Calculated properties

- diffusion of B toward the bulk at the Si/Ti-terminated TiSi(210) surface, axes b < c < a, 1.0 B atoms/nm², from its most stable site up to 2.15 Å deep to that 2.15 to 4.3 Å deep: r2SCAN+rVV10 + harmonic transition-state theory on rescaled rev-vdW-DF2 geometries and vibrations (remark: not checked against measurements; run without spin, though it may be magnetic; a host atom moved far off its site) log₁₀[k(200 °C)/s⁻¹] -18.7, log₁₀[k(300 °C)/s⁻¹] -13.2, log₁₀[k(400 °C)/s⁻¹] -9.4
- SiO₂ glass with six Si atoms per OH group (represented by Si₃₆O₇₅H₆), reaction Si-OH + HBr → Si-Br + H2O of one molecule with one Si-OH bond, local geometry of one 1.61 Å bond selected for an energetically low transition state: target Si linked to 4 O, outgoing O to 1 H and 1 Si at 125° relative to the reacting bond: transition-state theory on r2SCAN+rVV10 (remark: not checked against measurements; the glass is a bond-switching model; may be several orders of magnitude too high; the highest of 2 saddles; no tunnelling or back reaction) log10 of the rate constant in s⁻¹ from the pre-reaction complex at 25 °C -3.1, common logarithm of the rate per bond in s⁻¹ at sorption equilibrium with 1 bar of gas at 25 °C -8.0
- near-surface diffusion of O away from the bulk in Al/Ru-terminated RuAl(110), O_sub → O_ads at 1.3 atoms nm⁻², minimum-energy sites, subsurface site taken within the first 2.15 Å: RPBE + harmonic transition-state theory on rescaled rev-vdW-DF2 geometries and vibrations (remark: not checked against measurements; almost no barrier, so only a formal rate) log₁₀[k(200 °C)/s⁻¹] 13.0, log₁₀[k(300 °C)/s⁻¹] 13.1, log₁₀[k(400 °C)/s⁻¹] 13.1
- oxygen out-diffusion at the Si-terminated C49-TiSi₂(021) surface, axes a < c < b, the most weakly bound atom of an adsorbed layer of 4.9 O atoms/nm² (4 per cell), with the others left on the surface, from its most stable site up to 2.37 Å deep to that on the surface: BEEF-vdW + harmonic transition-state theory on rescaled rev-vdW-DF2 geometries and vibrations (remark: not checked against measurements; the real surface would probably be partly covered by its own adatoms) log₁₀[k(200 °C)/s⁻¹] 10.9, log₁₀[k(300 °C)/s⁻¹] 11.2, log₁₀[k(400 °C)/s⁻¹] 11.5
- outward transport of oxygen atoms at the IrSi (011) facet terminated by silicon, in the b < a < c setting, the most weakly bound of 8 O adatoms per cell (10.2 nm⁻²), from its most stable site up to 2.15 Å beneath the surface to its most stable site on the surface, the others remaining adsorbed: BEEF-vdW + harmonic transition-state theory on rescaled rev-vdW-DF2 geometries and vibrations (remark: not checked against measurements; the layer reconstructs the surface, and other reconstructions may be lower; a whole plane shifted sideways, so it may depend on the slab's size; the highest saddle may be that of a move along the surface; the saddle leads to a state with a displaced host atom) log₁₀[k(200 °C)/s⁻¹] -3.4, log₁₀[k(300 °C)/s⁻¹] -0.5, log₁₀[k(400 °C)/s⁻¹] 1.5
- outward transport of sulfur atoms at the Mo₃Si (110) facet terminated by silicon, 1.5 S atoms/nm², from the lowest-energy site at a depth of 2.15–4.3 Å to the lowest-energy site within 2.15 Å below the surface: RPBE + harmonic transition-state theory on rescaled rev-vdW-DF2 geometries and vibrations (remark: not checked against measurements; metastable, as a structure with a displaced host atom lies over 1 eV lower) log₁₀[k(200 °C)/s⁻¹] 3.0, log₁₀[k(300 °C)/s⁻¹] 4.7, log₁₀[k(400 °C)/s⁻¹] 5.9
- outward diffusion of N at the Ni/Si-terminated NiSi(010) surface, axes b < a < c, the most weakly bound atom of an adsorbed layer of 5.2 N atoms/nm² (3 per cell), with the others left on the surface, from its most stable site up to 2.15 Å deep to that on the surface: RPBE + harmonic transition-state theory on rescaled rev-vdW-DF2 geometries and vibrations (remark: not checked against measurements) log₁₀[k(200 °C)/s⁻¹] 11.6, log₁₀[k(300 °C)/s⁻¹] 11.9, log₁₀[k(400 °C)/s⁻¹] 12.1
- inward migration of H at the NiAl(100) surface with Al termination, H coverage 10.6 nm⁻² (7 atoms/cell), the most weakly held atom hopping from its lowest-energy site in the top 2.15 Å to its lowest-energy site 2.15–4.3 Å down, the rest remaining on the surface, no tunneling: BEEF-vdW + harmonic transition-state theory on rescaled rev-vdW-DF2 geometries and vibrations (remark: not checked against measurements) log₁₀[k(200 °C)/s⁻¹] 4.5, log₁₀[k(300 °C)/s⁻¹] 6.0, log₁₀[k(400 °C)/s⁻¹] 7.1
- inward diffusion of Si at the ferromagnetic Ni(100) surface, 1.8 Si atoms/nm², from its most stable site on the surface to that 2.15 to 4.3 Å deep: r2SCAN+rVV10 + harmonic transition-state theory on rescaled rev-vdW-DF2 geometries and vibrations (remark: not checked against measurements; the saddle leads to a state with a displaced host atom) log₁₀[k(200 °C)/s⁻¹] -28.1, log₁₀[k(300 °C)/s⁻¹] -21.0, log₁₀[k(400 °C)/s⁻¹] -16.0
- Si penetration into Ir(111), θ = 1.7 Si atoms nm⁻², penetration from the preferred surface site to the preferred site 2.15–4.3 Å deep: rev-vdW-DF2 + harmonic transition-state theory (remark: not checked against measurements; the saddle leads to a state with a displaced host atom) log₁₀[k(200 °C)/s⁻¹] -39.0, log₁₀[k(300 °C)/s⁻¹] -30.1, log₁₀[k(400 °C)/s⁻¹] -23.8
- non-crystalline SiBCN with 8 atom % H (represented by Si₂₈B₂₄N₅₄C₈H₁₀), reaction B-N + CH3OH → B-OCH3 + H-N of one molecule with one B-N bond, attack on B bonded to 2 N and 1 C at one representative 1.43 Å bond, displacing N bonded to 2 B and 1 Si at 107° and 120° to the breaking bond: transition-state theory on r2SCAN+rVV10 (remark: not checked against measurements; the glass is a bond-switching model; other bonds change too; this glass's gap and easiest reactions may be those of defects; may be several orders of magnitude too high; the highest of 2 saddles; the H passes by way of another atom; the attacked bond doesn't fully break; no tunnelling or back reaction) log10 of the rate constant in s⁻¹ from the pre-reaction complex at 25 °C -18.6, common logarithm of the rate per bond in s⁻¹ at sorption equilibrium with 1 bar of gas at 25 °C -18.6
- outward N diffusion at the mixed Mo/Si-terminated (110) surface of tetragonal MoSi₂, initial state: most stable site 2.15–4.3 Å deep, final state: most stable subsurface site down to 2.15 Å, moving atom: the most weakly adsorbed of 3 N per cell (5.6 nm⁻²), others remain adsorbed: RPBE + harmonic transition-state theory on rescaled rev-vdW-DF2 geometries and vibrations (remark: not checked against measurements) log₁₀[k(200 °C)/s⁻¹] 7.1, log₁₀[k(300 °C)/s⁻¹] 8.1, log₁₀[k(400 °C)/s⁻¹] 8.9